{"compound": "ZnGa2GeO6", "space_group": "P-3m1", "method": "SevenNet-l3i5+D3(BJ) (machine-learned potential)", "remark": "without LO-TO splitting", "highest-frequency Γ mode without LO–TO splitting [1/cm]": 767}